compound  symmetry  case  theory  remark  E_surf [J/m²]
W2CoB2  Immm  (011) surface, no spin  r²SCAN  -  3.98
rhombohedral ordered Hg₀.₅Zn₀.₅Se₀.₅S₀.₅(01-18) surface  R3m, no. 160  -  r²SCAN  -  0.34
tetragonal Zr₄AuIn₃(104) surface  P4/mmm, no. 123  -  r2SCAN+rVV10  -  1.64
rhombohedral ordered Zr₀.₈Ti₀.₂N(10-17) surface  R-3m, no. 166  -  r²SCAN  -  1.75
monoclinic TlBa₂NbO₆(31-2) surface  C2/m, no. 12  -  r²SCAN  -  1.02
monoclinic Tl₃BSe₂S(100) surface  P2₁/m, no. 11  -  r2SCAN+rVV10  -  0.31
hexagonal CaCdPb(11-20) surface  P-62m, no. 189  -  r²SCAN  -  0.70
tetragonal MgBeSi₂P₄(103) surface  I-4, no. 82  -  r²SCAN  may be polar  1.05